| crystal | system | functional | remark | ionic polarization calculated from formal charges [μC cm⁻²] |
|---|---|---|---|---|
| rutile TiO$_{2}$/ZrO$_{2}$ (101) superlattice | monoclinic Pc, 1:1 cation planes per period, zero-stress geometry, ideal rutile frame | LDA | not checked against measurements; the cell is polar, so this may be a frozen ferroelectric's response; undoped rutile TiO2 comes out much too soft | 13.5 |